Within DFT-r2SCAN, CaHoTl2 (P4/mmm) is found to have an E_form of -0.48 eV atom⁻¹.